{"compound": "Y3ScP4", "space_group": "Cmmm", "method": "r²SCAN", "4d orbital population per Y atom (occupied states)": 2.0, "3d orbital population per Sc atom (occupied states)": 1.7, "3p orbital population per P atom (occupied states)": 4.0, "centroid of the occupied P 3p PDOS (EF = 0) [eV]": -2.27}
{"compound": "NbIrZn", "space_group": "Cmcm", "method": "r²SCAN", "4d orbital population per Nb atom (occupied states)": 4.3, "centroid of the occupied Nb 4d PDOS (EF = 0) [eV]": -3.04, "5d orbital population per Ir atom (occupied states)": 8.0, "centroid of the occupied Ir 5d PDOS (EF = 0) [eV]": -3.62, "3d orbital population per Zn atom (occupied states)": 9.9, "centroid of the occupied Zn 3d PDOS (EF = 0) [eV]": -7.68}
{"compound": "MnGaSi", "space_group": "I4/mmm", "method": "r²SCAN", "Vzz(Mn) [×10²¹ V/m²]": 0.95, "EFG asymmetry parameter η at the Mn site": 0.00, "unsigned quadrupole coupling constant (QCC) of Mn [MHz]": 7.61, "position of the highest-frequency peak in the manganese NQR spectrum [MHz]": 2.28, "Vzz(Ga) [×10²¹ V/m²]": -3.98, "EFG asymmetry parameter η at the Ga site": 0.00}
{"compound": "AlCo6Ti", "space_group": "#123", "method": "r²SCAN", "titanium site moment [Bohr magnetons]": -0.70, "aluminum site moment [Bohr magnetons]": -0.08}
{"compound": "Bi2AuPd5", "space_group": "#51", "method": "r²SCAN", "ΔHf [eV per atom]": -0.2}
{"compound": "RhCaB4", "space_group": "#65", "method": "r²SCAN", "CIELAB lightness L*": 72, "a* value": -1, "colour coordinate b*": 2, "C* value in CIELAB color space": 2}
{"compound": "TbAlTeO6", "space_group": "P312", "method": "r²SCAN", "in-plane (ab) hole effective mass [m₀]": 7.1, "hole effective mass along [001] [m₀]": 2.6}
{"compound": "C7H8AgN5O3", "space_group": "P-1", "method": "r2SCAN+rVV10", "me* at 4° from [011] [m₀]": 3.1, "me* at 20° from [1−11] [m₀]": 8.5, "electron effective mass me* at 36° from a [m₀]": 24}